| Crystal | Symmetry | Case | Functional | Result |
|---|---|---|---|---|
| ordered In0.75Al0.25P | P-43m, #215 | - | r2SCAN+rVV10 | magnetization M 0.0 Bohr magnetons per atom |
| ScTi2N3 (scandium titanium nitride) | P-3m1, #164 | (10-12) face | DFT (r2SCAN) | E_surf 1.5 J m⁻² |
| Ba5OS4 | I4, #79 | - | diffusion Monte Carlo on cohesion (with LDA's fixed nodes) | DMC cohesive energy 4.88 eV atom⁻¹ |
| ordered Hg0.25Cd0.75Te | I-42m, #121 | - | r2SCAN+rVV10 | average volume per atom 35 Å³ per atom |